DFT results

Task: estimate the r2SCAN result for the Mössbauer signal from 193Ir nuclei in Mg6IrZn (#139).
Answer: Ir quadrupole splitting -0.97 mm/s, EFG Vzz (Ir) -6.27 ×10²¹ V/m² and EFG asymmetry parameter η at the Ir site 0.00